Calculated properties

Within PBEsol, Rb3I2Cl (space group Cmcm) is found to have a bulk modulus B0 of 11 GPa.
Within HSE06, BaAu2SnO2Se2 (space group C2) is found to have an O-site bond length averaged over the 2 nearest neighbours of 2.018 Å.
MoIrPt8 (space group P4/m) was studied in MACE-MPA-0 (machine-learned potential), where its Voigt–Reuss–Hill shear modulus equals 91.48 GPa, its E_Hill equals 247.0 GPa, its maximum zone-centre vibrational frequency of the computational cell equals 170.9 cm^-1, its mixing energy relative to IrPt4 and MoPt4 in the I4/m structure equals -17.68 meV atom⁻¹, its Poisson's ratio (Voigt–Reuss–Hill average) equals 0.350 and its longitudinal wave speed cL in a polycrystal equals 4.460 km s⁻¹.
Within WC, YIn5O9 (space group Cm) (remark: doubtful: it includes the strain energy of another functional's geometry) is found to have a mixing energy relative to Y2O3 and In2O3 in the C2/m structure of -0.979 meV atom⁻¹.
Ir2PdIn3 (space group P4/mmm) was studied in PET-OMAD-S (machine-learned potential), where its maximum zone-centre vibrational frequency of the computational cell equals 192.6 cm^-1.
Ba2NiSi3 (space group Pmm2) was studied in HSE06, where its theoretical band gap Eg equals 0.00 eV.
Cu2ZnSiS2Te2 (space group C2) was studied in PBEsol, where its bulk modulus B0 equals 72 GPa.
Cs2LiSbCl6 (space group Fm-3m) was studied in HSE06, where its theoretical smallest valence-to-conduction band gap at the same k-point equals 4.151 eV.
Within LDA, ZnPSe (space group Pmn21) (on the lattice of CoPSe) is found to have a mean density of states in a window of roughly ±0.2 eV centred on EF of 0.320 states/eV per atom.
Ti2Nb2N3 (space group I4/mmm) was studied in PET-OMat-S (machine-learned potential), where its second-order elastic constant C44 equals 103.2 GPa, its Poisson's ratio (Voigt–Reuss–Hill average) equals 0.277, its longitudinal wave speed cL in a polycrystal equals 8.039 km s⁻¹, its polycrystalline transverse sound velocity equals 4.468 km s⁻¹ and its θD from elastic constants equals 655.7 K.
Within r2SCAN+rVV10, Ru2GeZn (space group P4/mmm) is found to have a ΔEf of -0.13 eV per atom.
Ti2CuPb (space group P4/mmm) was studied in HSE12s, where its second-order elastic constant C13 equals 95.96 GPa, its second-order elastic constant C33 equals 170.3 GPa, its second-order elastic constant C44 equals 87.22 GPa, its Poisson's ratio (Voigt–Reuss–Hill average) equals 0.286, its longitudinal wave speed cL in a polycrystal equals 4.601 km s⁻¹ and its polycrystalline transverse sound velocity equals 2.517 km s⁻¹.